compound, space group, system, method, remark, result
TaNbMo2C2, P3m1, "Sc(Ta) center, 1 in 4", DFT-LDA, -, average DOS within approximately ±0.4 eV of the Fermi level 0.406 states/eV per atom
Ba2YCu4O8 (Y124), -, "Li(Cu) center (site 1 of 2), 25% Li", HSE06 hybrid DFT, -, average DOS within approximately ±0.4 eV of the Fermi level 0.125 states/eV per atom
V2MoSi2, P4/mbm, -, vdW-DF, -, average DOS within approximately ±0.4 eV of the Fermi level 0.817 states/eV per atom
Cu3Zn, C2/m, "neutral Cu vacancy (site 2 of 3), 32-atom cell", HSEsol, -, average DOS within approximately ±0.4 eV of the Fermi level 0.204 states/eV per atom
LaAgSb2, P4/nmm, "B(i)^× center, 32-atom cell", rev-vdW-DF2, doubtful, average DOS within approximately ±0.4 eV of the Fermi level 0.215 states/eV per atom
Ru2Pt5AgAl7, Cm, "Va(Ru)^× center (site 1 of 2), 45-atom cell", MS1, -, average DOS within approximately ±0.4 eV of the Fermi level 0.534 states/eV per atom
Ta2Si, I4/mcm, -, r²SCAN+SOC, -, average DOS within approximately ±0.4 eV of the Fermi level 0.490 states/eV per atom
ZrPdTe4, P-3m1, "Va(Pd)^× center, 24-atom cell", r²SCAN+rVV10, -, average DOS within approximately ±0.4 eV of the Fermi level 0.526 states/eV per atom
Ti6Pb2O, P-3m1, "Mn(Pb) center, 1 in 6", GGA-PBEsol, -, average DOS within approximately ±0.4 eV of the Fermi level 1.081 states/eV per atom; spin polarisation near the Fermi level 5.06 %; cell spin magnetic moment 2.932 Bohr magnetons; maximum atom-resolved spin moment 2.978 Bohr magnetons
LaPdSn, Pnma, -, GGA-PBEsol, -, average DOS within approximately ±0.4 eV of the Fermi level 0.702 states/eV per atom
Ru2ZnO6, P42/mnm, -, vdW-DF2, "doubtful: the average over energy may be far from the value at the Fermi level itself, and can even change the other way", average DOS within approximately ±0.4 eV of the Fermi level 0.592 states/eV per atom
Fe4Pt5Ni4, P-1, "Fe(Pt)^× center (next to 4 Fe and 8 Pt), 26-atom cell", HSE06 hybrid DFT, -, average DOS within approximately ±0.4 eV of the Fermi level 0.308 states/eV per atom; spin polarisation near the Fermi level -23.85 %; cell spin magnetic moment 41.09 Bohr magnetons; maximum atom-resolved spin moment 3.577 Bohr magnetons